Computed values

- methylated amorphous SiO2 as a model for SiOCH, with 2.8 Si–CH3 nm⁻² and 1.4 OH nm⁻², reaction O-H* + RuCp2 → O-Ru(C5H5)* + CpH (RuCp2 = bis(cyclopentadienyl)ruthenium) at a full inhibitor layer of bis(dimethylamino)dimethylsilane (bound by SiMe2(NMe2)2 + H* → SiC4H12N* + C2H7N; 0.7 per nm²), surface cell area 1.45 nm²: optB88-vdW//r2SCAN+rVV10 (remark: not checked against measurements; one patch of a glass that a learned potential made; the slab may have a lower form) ΔE‡ relative to the separated reactants 1.53 eV, E_TS − E_IS, with the adsorbed state as initial state (IS) 2.35 eV, transition-state energy difference between the inhibited and uninhibited surfaces (inhibited − uninhibited, each at its best site) 0.48 eV, reaction energy with the products still adsorbed, referenced to the separated reactants 0.69 eV, reaction energy from the separated reactants to the separated products 2.26 eV
- W(110) (clean surface), reaction HfCp2Cl2 → C10H9Cl2Hf* + H* (by C-H scission; HfCp2Cl2 = dichlorobis(cyclopentadienyl)hafnium) at a full inhibitor layer of butanethiol (bound by BuSH → C4H9* + S* + ½ H2; 2.7 per nm²), surface cell area 1.48 nm²: r2SCAN+rVV10 (remark: not checked against measurements; the inhibitors move aside, over an unknown barrier) ΔE‡ relative to the separated reactants 1.01 eV, E_TS − E_IS, with the adsorbed state as initial state (IS) 1.91 eV, transition-state energy difference between the inhibited and uninhibited surfaces (inhibited − uninhibited, each at its best site) 3.34 eV, reaction energy with the products still adsorbed, referenced to the separated reactants 0.22 eV